First-principles data

- clean Cu(111) vs. amorphous SiO₂ with 4.1 OH/nm², initial uptake of triethylaluminium after the inhibitor (dimethylamino)trimethylsilane (100 Pa; a layer with a one-molecule gap in each cell wherever it stays), precursor at 10 Pa: transition-state theory on optB88-vdW//r2SCAN+rVV10 (no better than guessing on published processes) (remark: r2SCAN+rVV10 missed its lab check on sticking probabilities; first steps on ideal surfaces, not a film's selectivity; one patch of a glass that a learned potential made; the limits are for a further step that takes 1 s or no time; the slab has a lower form; this approach missed its lab check on selectivity; uptake on Cu(111) may be too high; uptake on SiO2 may be too high) lower estimate of log10 of the relative uptake rate, Cu(111) vs. SiO₂, at T = 150 °C -1.2, lower estimate of log10 of the relative uptake rate, Cu(111) vs. SiO₂, at T = 250 °C -0.8, log10(uptake rate on Cu(111) / uptake rate on SiO₂) at 150 °C, upper limit 0.7, log10(uptake rate on Cu(111) / uptake rate on SiO₂) at 250 °C, upper limit 1.7